We ran r2SCAN on BiAlCrO6 in P42nm (at 600 K) and found that its median heat-carrier MFP is 17 nm, its κ-weighted median phonon speed is 3.2 km/s and its median τ of heat-carrying phonons is 4.7 ps.